According to PBE+U, MnZn₇O₈ (P3m1) has a V/N of 12.6 Å³/atom.